First-principles data

InAlSb₂ (space group #38), sheared by +3% between the [100] and [010] axes; PBE+D3(BJ) (remark: doubtful: it relaxed to a cell whose proportions differ from the given one's by over 8%); density of states within about 0.2 eV of the Fermi level: 0.355 states/eV per atom; energy relative to the unstrained cell: 1.815 meV/atom; shear stress: 0.815 GPa